| Crystal | Functional | Remark | Result |
|---|---|---|---|
| gas-phase reaction [ZnH(OH)]2 → 2 ZnH(OH) | r2SCAN-D4//PBE0-D3(BJ) | not checked against measurements | ΔH_diss at 298 K 153.3 kJ/mol |
| gas-phase reaction [Hf(SH)4]2 → 2 Hf(SH)4 | PBE0-D3(BJ) | not checked against measurements | ΔH_diss at 298 K 145.3 kJ/mol; entropy of reaction at 298 K and 1 bar 225 J/(mol K) |
| gas-phase reaction [Sr(OiPr)2]2 → 2 Sr(OiPr)2 | ωB97M(2)//PBE0-D3(BJ) | not checked against measurements | ΔH_diss at 298 K 259.6 kJ/mol |
| the gas-phase reaction [In(NH2)]2 → 2 In(NH2) | CCSD(T)//PBE0-D3(BJ) | not checked against measurements | ΔH_diss at 298 K 118.8 kJ/mol |
| gas-phase reaction [Ti(iPr)4]2 → 2 Ti(iPr)4 | PBE0-D3(BJ) | not checked against measurements; the dimer is a loose pair | ΔH_diss at 298 K 24.6 kJ/mol; entropy of reaction at 298 K and 1 bar 193 J/(mol K) |
| the gas-phase reaction [Cu(NMe2)]2 → 2 Cu(NMe2) | ωB97M-V//PBE0-D3(BJ) | not checked against measurements | ΔH_diss at 298 K 246.4 kJ/mol; Gibbs energy change on reaction at 298 K and 1 bar 188 kJ/mol; Gibbs energy change on reaction at 500 K and 1 bar 147 kJ/mol; Gibbs energy change on reaction at 700 K and 1 bar 107 kJ/mol |
| gas-phase reaction [BMe2(SH)]2 → 2 BMe2(SH) | CCSD(T)//PBE0-D3(BJ) | not checked against measurements | ΔH_diss at 298 K 20.5 kJ/mol |
| gas-phase reaction [V(nPr)4]2 → 2 V(nPr)4 | r2SCAN-D4//PBE0-D3(BJ) | not checked against measurements; a ground state's spin is unsure; the dimer is a loose pair | ΔH_diss at 298 K 18.3 kJ/mol |
| gas-phase reaction [CuBr]2 → 2 CuBr | ωB97M-V//PBE0-D3(BJ) | not checked against measurements | ΔH_diss at 298 K 214.4 kJ/mol; Gibbs energy change on reaction at 298 K and 1 bar 172 kJ/mol; Gibbs energy change on reaction at 500 K and 1 bar 143 kJ/mol; Gibbs energy change on reaction at 700 K and 1 bar 114 kJ/mol |
| the gas-phase reaction [Bi(OMe)3]2 → 2 Bi(OMe)3 | PBE0-D3(BJ) | not checked against measurements | ΔH_diss at 298 K 79.4 kJ/mol; entropy of reaction at 298 K and 1 bar 185 J/(mol K) |
| gas-phase reaction Hf2Cl8 → 2 HfCl4 | RPBE//PBE0-D3(BJ) | not checked against measurements | heat of dissociation at 298 K -27.2 kJ/mol |
| gas-phase reaction [La(OtBu)3]2 → 2 La(OtBu)3 | ωB97M-V//PBE0-D3(BJ) | not checked against measurements | ΔH_diss at 298 K 245.3 kJ/mol; Gibbs energy change on reaction at 298 K and 1 bar 186 kJ/mol; Gibbs energy change on reaction at 500 K and 1 bar 142 kJ/mol; Gibbs energy change on reaction at 700 K and 1 bar 98 kJ/mol |
| the gas-phase reaction [ZnMeI]2 → 2 ZnMeI | ωB97M(2)//PBE0-D3(BJ) | not checked against measurements | ΔH_diss at 298 K 50.8 kJ/mol |
| gas-phase reaction [BMe2Et]2 → 2 BMe2Et | r2SCAN-D4//PBE0-D3(BJ) | not checked against measurements; the dimer is a loose pair | ΔH_diss at 298 K 10.4 kJ/mol |
| gas-phase reaction Nb2F10 → 2 NbF5 | ωB97M-V//PBE0-D3(BJ) | not checked against measurements | heat of dissociation at 298 K 93.3 kJ/mol |
| gas-phase reaction [AlMe2Et]2 → 2 AlMe2Et | CCSD(T)//PBE0-D3(BJ) | - | ΔH_diss at 298 K 87.7 kJ/mol |
| gas-phase reaction [GeI2]2 → 2 GeI2 | PBE0-D3(BJ) | not checked against measurements | ΔH_diss at 298 K 100.9 kJ/mol; entropy of reaction at 298 K and 1 bar 178 J/(mol K) |
| gas-phase reaction [HfF4]2 → 2 HfF4 | ωB97M(2)//PBE0-D3(BJ) | not checked against measurements | ΔH_diss at 298 K 103.6 kJ/mol |
| gas-phase reaction [Ag(NH2)]2 → 2 Ag(NH2) | ωB97M(2)//PBE0-D3(BJ) | not checked against measurements | ΔH_diss at 298 K 200.2 kJ/mol |
| the gas-phase reaction [AlCl2(NMe2)]2 → 2 AlCl2(NMe2) | ωB97M-V//PBE0-D3(BJ) | not checked against measurements | ΔH_diss at 298 K 277.0 kJ/mol; Gibbs energy change on reaction at 298 K and 1 bar 213 kJ/mol; Gibbs energy change on reaction at 500 K and 1 bar 169 kJ/mol; Gibbs energy change on reaction at 700 K and 1 bar 127 kJ/mol |
| gas-phase reaction [In(OH)3]2 → 2 In(OH)3 | ωB97M-V//PBE0-D3(BJ) | not checked against measurements | ΔH_diss at 298 K 206.1 kJ/mol; Gibbs energy change on reaction at 298 K and 1 bar 159 kJ/mol; Gibbs energy change on reaction at 500 K and 1 bar 124 kJ/mol; Gibbs energy change on reaction at 700 K and 1 bar 90 kJ/mol |
| gas-phase reaction [GaCl2(NMe2)]2 → 2 GaCl2(NMe2) | ωB97M-V//PBE0-D3(BJ) | not checked against measurements | ΔH_diss at 298 K 238.8 kJ/mol; Gibbs energy change on reaction at 298 K and 1 bar 173 kJ/mol; Gibbs energy change on reaction at 500 K and 1 bar 129 kJ/mol; Gibbs energy change on reaction at 700 K and 1 bar 86 kJ/mol |
| gas-phase reaction [ZnCl(OEt)]2 → 2 ZnCl(OEt) | PBE0-D3(BJ) | not checked against measurements | ΔH_diss at 298 K 182.4 kJ/mol; entropy of reaction at 298 K and 1 bar 190 J/(mol K) |
| the gas-phase reaction [V(SH)4]2 → 2 V(SH)4 | ωB97M(2)//PBE0-D3(BJ) | not checked against measurements; a ground state's spin is unsure | ΔH_diss at 298 K 104.4 kJ/mol |
| gas-phase reaction Ti2Cl8 → 2 TiCl4 | ωB97M(2)//PBE0-D3(BJ) | not checked against measurements | heat of dissociation at 298 K 11.1 kJ/mol |
| gas-phase reaction [Sr(NEtMe)2]2 → 2 Sr(NEtMe)2 | ωB97M(2)//PBE0-D3(BJ) | not checked against measurements | ΔH_diss at 298 K 250.8 kJ/mol |
| the gas-phase reaction [CuI]2 → 2 CuI | PBE0-D3(BJ) | not checked against measurements | ΔH_diss at 298 K 227.4 kJ/mol; entropy of reaction at 298 K and 1 bar 144 J/(mol K) |
| gas-phase reaction Al2(CH3)4Cl2 → 2 Al(CH3)2Cl | rev-vdW-DF2//PBE0-D3(BJ) | not checked against measurements | heat of dissociation at 298 K 118.1 kJ/mol |
| gas-phase reaction [Sb(OSiMe3)3]2 → 2 Sb(OSiMe3)3 | ωB97M(2)//PBE0-D3(BJ) | not checked against measurements; the dimer is a loose pair | ΔH_diss at 298 K 62.7 kJ/mol |
| the gas-phase reaction [Cu(OH)]2 → 2 Cu(OH) | ωB97M-V//PBE0-D3(BJ) | not checked against measurements; unsure, as CCSD(T) disagrees | ΔH_diss at 298 K 189.4 kJ/mol; Gibbs energy change on reaction at 298 K and 1 bar 147 kJ/mol; Gibbs energy change on reaction at 500 K and 1 bar 117 kJ/mol; Gibbs energy change on reaction at 700 K and 1 bar 89 kJ/mol |
| the gas-phase reaction Ta2F10 → 2 TaF5 | r2SCAN-D4//PBE0-D3(BJ) | not checked against measurements | heat of dissociation at 298 K 100.7 kJ/mol |
| the gas-phase reaction [LuEt3]2 → 2 LuEt3 | ωB97M(2)//PBE0-D3(BJ) | not checked against measurements | ΔH_diss at 298 K 227.2 kJ/mol |